Within r2SCAN+D3(BJ), C6H10BrNO2 in P-1, no. 2 (remark: doubtful) is found to have a reciprocal of the direction-averaged inverse hole effective mass of 5.170 m_0. thiourea in Pmc2_1, no. 26 was studied in rVV10, where its average electron effective mass equals 2.22 m_0. Within r²SCAN, Mg3La3NiPd2 in P-62m (-1% biaxial strain in the (10-10) plane) is found to have a c-axis lattice parameter of 4.091 angstrom, a D_calc of 6.016 g/cm3, an avg. NN distance rNN of 2.896 angstrom, a shortest La–neighbor distance in the first coordination shell of 3.070 angstrom, a maximum first-shell bond length around lanthanum of 3.450 angstrom and a perpendicular strain ε⊥ along the (10-10) normal of 1.269 %. Within LDA, W2Fe3P in P63/mmc is found to have an electronic density of states near the Fermi level (within about 0.4 eV) of 1.318 states/eV per atom, a spin polarization near the Fermi level of -15.39 % and a max. atomic spin moment ms of 0.418 μ_B. Within rev-vdW-DF2, TiMoReTe6 in Cm, no. 8 is found to have an average volume per atom of 26 Å3/atom. 10H-silicon carbide in P3m1, no. 156 was studied in PBEsol, where its reciprocal of the direction-averaged inverse hole effective mass equals 0.628 m_0. Measurements on SiC (phase not stated) find a hole mass of 1 m_e (mean value). Within r²SCAN, Mg5BeSSe5 in R3 is found to have a bulk modulus B0 of 55 GPa. Ca2TeCl2 in P-3m1 was studied in rev-vdW-DF2, where its bulk modulus B0 equals 38 GPa.